First-principles data

## clean Cu(110), surface Cu atom (bonded to 7 Cu, and to Cl of the adsorbate; 0.1 Å above the adsorbate-free surface's top heavy atom; one of 2 alike) beside the adsorbed product of the step MoO2Cl2 → MoO2Cl* + Cl*, θ = 0.93 nm⁻²
r2SCAN on r2SCAN+rVV10 geometries results
remark: not fully relaxed in its magnetic state; the product may have lower forms
Bader charge on Cu in the ground state: 0.21 e
atoms-in-molecules (AIM) charge on Cu with the core vacancy present and its charge counted: 0.69 e